First-principles data

| compound | system | functional | remark | result |
|---|---|---|---|---|
| lone Bi adatom at a square-microfaceted A step on Ru(0001) | - | transition-state theory on RPBE with PBEsol's prefactor | the same calculation in r2SCAN+rVV10 missed its lab check on barriers | terrace hopping rate per path at 25 °C 8.2e+09 s⁻¹; terrace hopping rate per path at 100 °C 2.2e+10 s⁻¹ |
| the gas-phase dissociation Rh(NMe2)3⁺ → Rh(NMe2)2 + NMe2⁺ (rearranged) | - | ωB97M-V//ωB97X-D3(BJ) | not checked against measurements; a structure keeps a stray imaginary mode | energy of dissociation at 0 K 1.18 eV |
| rhombohedral YOF | cobalt incorporated on the yttrium sublattice (CoY) | DD-RSH-CAM | the carriers may be the host's own; a charge may not be stable; a further charge may be stable; this method missed its lab check | most positive thermodynamically stable charge state 3 e; lowest thermodynamically stable charge state -4 e |
| a Si dangling bond (backed by three O) near the interface of SiO2 on Si(110) | 4.3 Å into the amorphous SiO2 from interface 2, total charge 0, reaction: Si-H + HCl → Si-Cl + H2 | r2SCAN | one path at one site in one model; not checked against measurements | reverse energy barrier 2.51 eV |
| Mo((CH3)3CN)2Cl2 adsorbed on Mo(110) precovered with 11.4 H per nm² | in-plane cell area 1.75 nm² | rev-vdW-DF2 | - | shortest Mo(adsorbate)–Mo(surface) bond length 2.61 Å; closest N(ads)–Mo(surf) contact 2.01 Å; closest Cl(ads)–Mo(surf) contact 2.58 Å; longest carbon-carbon bond length in the adsorbate 1.54 Å; intra-adsorbate Mo–N bond length 1.93 Å; intra-adsorbate C–N bond length 1.48 Å |
| gas-phase ligand exchange between ReCl5 and Al(CH3)3 to form Re(CH3)Cl4 and Al(CH3)2Cl | - | transition-state theory with Eckart tunneling on r2SCAN-D4//ωB97X-D3(BJ) | not checked against measurements; in ωB97M-V at 300 °C it's limited by collisions, so only an upper bound; a far lower saddle may exist; overstated, as the saddle lies below the reactants; a second search found a slower path, over a saddle; strong spin-orbit coupling is left out | log10 of the high-pressure-limit rate constant (cm³ molecule⁻¹ s⁻¹) at 100 °C -9.5; log10 of the high-pressure-limit rate constant (cm³ molecule⁻¹ s⁻¹) at 200 °C -9.5; log10 of the high-pressure-limit rate constant (cm³ molecule⁻¹ s⁻¹) at 300 °C -9.8; log10 of the high-pressure-limit rate constant (cm³ molecule⁻¹ s⁻¹) at 400 °C -10.3 |
| the gas-phase protolysis Rh(EtCp)(cod) + HI → Rh(cod)I + EtCpH | EtCpH: 1-ethylcyclopentadiene, cod: 1,5-cyclooctadiene | transition-state theory with Eckart tunneling on PW6B95-D3(BJ)//ωB97X-D3(BJ) | the same calculation in ωB97M-V missed its lab check on rates | log10 of the high-pressure-limit rate constant (cm³ molecule⁻¹ s⁻¹) at 100 °C -18.9; log10 of the high-pressure-limit rate constant (cm³ molecule⁻¹ s⁻¹) at 200 °C -17.8; log10 of the high-pressure-limit rate constant (cm³ molecule⁻¹ s⁻¹) at 300 °C -17.1; log10 of the high-pressure-limit rate constant (cm³ molecule⁻¹ s⁻¹) at 400 °C -16.6 |
| H abstraction from N2H4* forming NH2NH* and H* on Ir(111) functionalized with 1.9 acac per nm² | 1.61 nm² cell, acac: acetylacetonate | r2SCAN+rVV10//rev-vdW-DF2 | the same calculation in rev-vdW-DF2 missed its lab check on clean surfaces' barriers | ETS − EIS, with the adsorbed reactant as initial state 0.66 eV; reverse barrier height, Eb,rev, from products at infinite separation on the surface 0.84 eV |